sixth transition state in the aqueous cleavage of the Si-N bond of Si(NH2)2(OH)-NHSiH3 (a cluster model of silicon nitride) by OH⁻, 4 further explicit waters, etchant at 1 mol/L, associative path; at this point: Si-N breaks
functional: B3LYP-D4/C-PCM
internuclear distance of the scissile Si–N bond to the leaving group: 2.301 Å
unsigned wavenumber of the imaginary mode: 109 1/cm

gas-phase dissociative ionization e⁻ + InMe2(NMe3) → InMe(NMe3)⁺ + CH3 + 2 e⁻
functional: CCSD(T)//ωB97X-D3(BJ)
remark: not checked against measurements
thermochemical reaction threshold ΔE(0 K): 7.72 eV

bare m-ZrO2(001) with adsorbed CH4, not dissociated, surface concentration 0.93E14 cm-2
functional: r²SCAN+rVV10
remark: the surface is metastable, as it has a lower form
Bader charge on the adsorbate (net, positive for electron loss): 0.00 e
change in vacuum level on adsorption: -0.26 eV

HfO2:Ca,Mo (3.12 and 3.12 cat%, respectively) in the monoclinic P21/c phase, stress-free, Hf30CaMoO64 SQS supercell, one configuration
functional: PBEsol
average clamped static dielectric constant: 19.1
lowest principal static dielectric constant at constant strain: 15.5
intermediate principal static dielectric constant at constant strain: 19.9
ε_max^S (static, largest principal value): 21.9

clean rutile SnO2(110) slab, ordered monolayer of the thiol C11H22S (R-SH → RS* + H*, R = undec-10-enyl, H* on a surface anion), 2.33 molecules per square nanometre, with 1 in the computational cell
functional: optB88-vdW on rev-vdW-DF2 geometries
remark: this kind of calculation missed its lab check; sensitive to the slab's thickness; such changes were mostly too negative
coating-induced work function change Δφ from the vacuum level shift under flat-band conditions: -0.91 eV

adsorbed NH2 → adsorbed NH + adsorbed H on θ-CuAl2(101) with Al/Cu termination
functional: harmonic transition-state theory on rev-vdW-DF2
remark: this method missed its lab check on barriers
log10(k1/s⁻¹), forward step, T = 200 °C: 0.3
log10(k1/s⁻¹), forward step, T = 300 °C: 2.5
log10(k1/s⁻¹), forward step, T = 400 °C: 4.1
log10 of the reverse rate coefficient in s⁻¹ per surface site at 300 °C, for unit coverages of the reacting species: 1.8

a shorted capacitor of wurtzite Al0.67Sc0.33N (0001) between Ti-ended TiN(111) electrodes, 8 cation planes thick, ordered alloy with zigzag chains of the rarer cation, rock-salt TiN strained to fit the film, abrupt single-domain model, polarized from bottom to top, with one added H atom in the bottom electrode, one per 55 Å², neutral cell, planes counted from the interface that the polarization points away from
functional: r²SCAN+rVV10
remark: not checked against measurements; the electrode is strained by up to 5.6%
out-of-plane component of the cation–anion relative polar displacement for cation layer 7: 0.53 Å
out-of-plane component of the cation–anion relative polar displacement for cation layer 8: 0.56 Å

rhombohedral BaTiO3 (space group R3m), Ni on Ba's site
functional: r²SCAN with HSE06 band edges
remark: less sure for a partly filled d or f shell; the host's gap is unsure; this method missed its lab check
(2+/+) thermodynamic transition level above the valence band edge: 0.90 eV
(2+/+) thermodynamic transition level below the conduction band edge: 3.06 eV
(+/0) thermodynamic transition level above the valence band edge: 1.75 eV
(+/0) thermodynamic transition level below the conduction band edge: 2.21 eV
(0/-) thermodynamic transition level above the valence band edge: 3.06 eV
(0/-) thermodynamic transition level below the conduction band edge: 0.90 eV

α-cristobalite SiO2(101) surface with 2.4 trimethylsiloxy and 2.4 OH groups per nm², band of the symmetric Si-C stretch of CH3 bonded to Si (one mode per cell) at the reacting site after the step O-H* + SiMe3(NMe2) → O-SiMe3* + HNMe2, 1.6 nm² supercell
functional: r²SCAN+rVV10
remark: one of several forms of this termination; the product may have lower forms; less sure, as it couples to atoms that were held
portion of the band attributable to the stated motion: 79 %

indium(III) phosphide, Si on the P site, charge 0, spin 1/2, about Cs symmetry, nucleus: Si with 4 In at 2.55 to 2.65 Å, part of the defect and with the most spin
functional: HSE06
remark: sensitive to the k-mesh; the isotropic part lacks core polarization
²⁹Si isotropic hyperfine coupling constant: -2.45 MHz
anisotropic part b of the silicon-29 hyperfine interaction (where A∥ = a + 2b): -33.4 MHz

amorphous Al2O3 on β-Ga2O3(-201), O atom (bonded to 3 Al at 1.73 to 1.87 Å; 2.4 Å from the defect's centre; 2.0 Å into the amorphous Al2O3 from the interface) at an O vacancy (charge +2; 1.0 Å into the amorphous Al2O3 from the interface) in a stack
functional: HSE06
remark: one small model of the interface; the glass has partly ordered
oxygen partial atomic charge (IAO scheme, ground state): -0.89 e

zinc(II) oxide, complex formed by Ag on the Zn site and a vacancy on the O sublattice, total spin moment of 0 μB in the +1 charge state and 1 μB in the 0 charge state
functional: DD-r²SCAN
remark: one charge is never the lowest (negative U); such barriers missed their lab check, and real ones can be far lower
ΔEb for hole capture, q = 0 (classical, from potential energy curves along the configuration coordinate): 0.51 eV

aqueous cleavage of the Si-As bond of SiF3-AsH2 (a cluster model of arsenic-doped silicon) by HF, 3 extra explicit H2O, [etchant] = 1 M, associative pathway
functional: ωB97M-V/SMD//B3LYP-D4
remark: this method missed its lab check; a structure keeps a stray imaginary mode
G_rel of the product complex (25 °C, reference: infinitely separated reactants): -69.7 kJ mol⁻¹

V-substituted 4H-SiC (P63mc, 2.78% of Si atoms replaced, dopant density 1.3×10²¹ cm⁻³), neutral impurity under periodic boundary conditions, cubic-like (k) site surrounded by 4 C, site-symmetry group m (Cs), cell held at the undoped r2SCAN lattice, without spin-orbit coupling
functional: HSE06 on r²SCAN geometries
remark: not checked against measurements; another form is close in energy, and other methods may prefer it
⟨E⟩ − E_VBM of the lowest minority-spin V d conduction-band level: 3.80 eV
bottom edge of the lowest V d level (minority spin) in the CB relative to the VBM: 3.16 eV
top of the lowest V d level in the minority-spin channel of the conduction band above the valence band maximum: 4.45 eV
occupation of the lowest minority-spin V d level in the conduction band: 0.0 %
V-projected weight of the lowest spin-minority V d state in the conduction band: 55 %

gas-phase ligand-exchange reaction Rh(C2H5)Cl2 + Zn(C2H5)2 → Rh(C2H5)2Cl + Zn(C2H5)Cl
functional: CCSD(T)//ωB97X-D3(BJ)
remark: not checked against measurements; a ground state's spin is unsure
ΔH of reaction at 298 K: -146.8 kJ mol⁻¹

reaction Al(N(CH3)2)2(Me-amd)* → Al(N(CH3)2)2* + Me-amd* on Al-terminated NiAl(100), Me-amd: N,N'-dimethylacetamidinate
functional: optB88-vdW//rev-vdW-DF2
remark: this method puts whole depositions too far uphill
ΔE of reaction with adsorbates at infinite separation: -0.25 eV

homogeneous gas-phase ligand metathesis W(CH3)6 + SiH3N(CH3)2 → W(N(CH3)2)(CH3)5 + SiH3CH3
functional: transition-state theory with Eckart tunneling on ωB97M-V//ωB97X-D3(BJ)
remark: not checked against measurements
log10 of the per-collision reaction probability at 100 °C in the high-pressure limit: -29.4
log10 of the per-collision reaction probability at 200 °C in the high-pressure limit: -25.2
log10 of the per-collision reaction probability at 300 °C in the high-pressure limit: -22.4
log10 of the per-collision reaction probability at 400 °C in the high-pressure limit: -20.4

amorphous In-Zn-O with In:Zn = 2:1, O atom (neighbours In at 2.04 Å (which has 6 O), In at 2.05 Å (5 O), In at 2.11 Å (5 O)), quenched sample no. 8, free of defects
functional: LAK ΔSCF on r²SCAN geometries
remark: not checked against measurements; a learned potential made the glass
O 1s XPS binding energy shift vs. the mean over O atoms in the defect-free film: -0.33 eV

Al(Me-amd)(C2H5)2* on mixed Al/Co-terminated CoAl(110), Me-amd: N,N'-dimethylacetamidinate
functional: r²SCAN+rVV10//rev-vdW-DF2
remark: the same calculation in rev-vdW-DF2 missed its lab check on binding energies; the slab's lower magnetic state isn't used
ΔG_ads (harmonic approximation, 300 °C, 10 Pa): -0.20 eV
ΔG_ads (harmonic approximation, 400 °C, 10 Pa): 0.15 eV

initially clean Pd(111) after adsorption of 11.4 Cl atoms per nm², removal of one surface atom as Pd(g), surface unit cell of 0.79 nm²
functional: RPBE//r²SCAN+rVV10
remark: not checked against measurements; a rebuilt layer, which a real surface needn't reach; an upper bound; its electronic state is in doubt; r2SCAN+rVV10's magnetism here may be an artefact
lowest-energy removal cost among the sites examined, any ligands taken off the surface: 2.96 eV

Y/H co-substituted polar orthorhombic ZrO2, Y at 3.12% of the cation sublattice and H at 1.56% of the anion sublattice, stress-free, Zr31YO63H SQS supercell, one configuration
functional: PBEsol
average clamped static dielectric constant: 26.2
static dielectric tensor component ε11 at fixed strain, with 1 along the long axis a: 22.3
static dielectric tensor component ε22 at constant strain: 28.4
polar-axis (c) static dielectric constant, strain-clamped: 27.7

H elimination from adsorbed cyclo[CH2CH2CH2CH2CH] to adsorbed cyclo[CH2CH2CH2CHCH] plus adsorbed H on the Al-terminated Ni2Al3(10-11) surface
functional: harmonic transition-state theory on rev-vdW-DF2
remark: this method missed its lab check on barriers
log10(k1/s⁻¹), forward step, T = 200 °C: 2.7
log10(k1/s⁻¹), forward step, T = 300 °C: 4.6
log10(k1/s⁻¹), forward step, T = 400 °C: 5.9
log10 of the reverse rate coefficient in s⁻¹ per surface site at 300 °C, for unit coverages of the reacting species: 1.6

Ru(10-11) slab with a single Mg-for-Ru substitution at 0.3 Å depth
functional: r²SCAN+rVV10 on rescaled rev-vdW-DF2 geometries
remark: the same calculation in rev-vdW-DF2 missed its lab check on pure metals
substitutional formation energy E_form (Mg supplied by solid magnesium, Ru removed to solid ruthenium): -0.79 eV
impurity segregation energy, E(this site) − E(same site type 4.4 Å deep): -1.44 eV

SiO2 on Si0.75Ge0.25(001) strained to Si, O atom (bonded to 2 Si at 1.64 to 1.66 Å with an angle of 161°; 2.6 Å from the defect's centre; 2.9 Å into the amorphous SiO2 from the interface) at an O vacancy (charge 0; 2.2 Å into the amorphous SiO2 from the interface) in a stack
functional: HSE06
remark: one small model of the interface; the alloy is an ordered stand-in
oxygen partial atomic charge (IAO scheme, ground state): -0.91 e

amorphous In-Ga-O with In:Ga = 1:5, O atom (bonded to 3 Ga; 2.98 Å from the defect) at an O vacancy (charge +2; the missing O was bonded to 4 Ga; nearest metals Ga at 2.2 Å, Ga at 2.3 Å, Ga at 3.1 Å, Ga at 3.1 Å and Ga at 3.1 Å)
functional: r2SCAN
remark: not checked against measurements; a learned potential made the glass; includes a lasting rearrangement of the glass; without the cell's charged background, about 0.2 eV higher per unit of positive charge; with the core hole its sign may differ
initial-state chemical shift of the O 1s binding energy from its mean in the defect-free film: 0.63 eV
initial-state O 1s core-level binding energy shift relative to the same atom in the defect-free structure: -0.16 eV

amorphous-phase Ta3N5, reaction Ta-N + H2 → Ta-H + H-N of one molecule with one Ta-N bond, attack at Ta 6-fold coordinated by N, leaving N 3-fold coordinated by Ta at 94° and 172° to the reacting bond, one 2.2 Å bond chosen for low TS and product energies
functional: r²SCAN on r²SCAN+rVV10 geometries
remark: not checked against measurements; a learned potential made the glass; the search is unsure in glasses with a metal
E(pre-reaction complex) − E(empty glass) − E(free molecule): 0.59 eV

monoclinic (P21/c) HfO2 with Sc on 3.12% of the cation sites and H on 1.56% of the anion sites, stress-free, one quasi-random Hf31ScO63H cell
functional: r²SCAN+rVV10
remark: not checked against measurements
energy above the polar orthorhombic phase (Pca2_1): -46.4 meV per formula unit

amorphous Ga-Zn-O with Ga:Zn = 2:1, O atom (bonded to 2 Ga and 2 Zn at 1.88 to 2.37 Å), quenched sample no. 5, free of defects
functional: LAK on r²SCAN geometries
remark: such values missed their lab check; a learned potential made the glass
¹⁷O NMR quadrupolar coupling parameter C_Q: 5.57 MHz

Pt5 cluster adsorbed on clean RuO2(110), lowest in energy among the heaped or upright isomers
functional: PBEsol
remark: the slab's magnetism may be an artefact
minimum Pt–Pt distance within the cluster: 2.54 Å
shortest bond length to surface O: 1.97 Å
net Bader charge of the cluster: 0.95 e
net Hirshfeld spin moment of the cluster: 0.0 μB
cluster/support interaction energy with the isolated cluster kept at its adsorbed geometry (positive for attraction): 9.13 eV

TiF3-NH2 + H3PO4 reaction in water (Ti–N cleavage, cluster model of an oxidized Ti nitride surface), explicit solvation by 3 further H2O, 1 mol dm⁻³ etchant, mechanism in which the metal first coordinates the new ligand
functional: ωB97M-V/C-PCM//B3LYP-D4
remark: this method missed its lab check; the metal has fewer neighbors than in many solids, so may react far more easily than its film; the metal may hold too few waters; ωB97M-V's barriers on metals are below measured ones
Δ‡G at 25 °C (greatest increase from the reactants or any preceding local minimum): 46.4 kJ mol⁻¹
log₁₀(k_TST/s⁻¹) per bond (25 °C, [etchant] = 1 M): 4.7

bixbyite yttria, Si on the Y site, on Y bonded to 6 O at 2.28 Å on average, magnetization 0 μB per cell at charge -1 and 1 μB per cell at charge -2, not the lowest-energy form at charge -1
functional: HISS
remark: it has rearranged away from the named sites
ΔQ (-1/-2): 2.46 amu^½ Å
ΔR_max between charge states -1 and -2: 0.15 Å

decomposition of adsorbed Mo(C6H6)2(NH3) to adsorbed Mo(C6H6)(NH3) and C6H6 over the Mo/N-terminated (001) surface of β-Mo2N
functional: harmonic transition-state theory on r²SCAN+rVV10//rev-vdW-DF2
remark: the same calculation in rev-vdW-DF2 missed its lab check on barriers; an adsorbate's ring lies on the surface, and has nearly left its metal
log10(k1/s⁻¹), forward step, T = 200 °C: 6.4
log10(k1/s⁻¹), forward step, T = 300 °C: 7.7
log10(k1/s⁻¹), forward step, T = 400 °C: 8.7